Ga2ScBN4 (No. 8) / PBE / calculated bandgap energy 2.16 eV
Na4HgAs2 (No. 166) / PBE0 / calculated bandgap energy 1.83 eV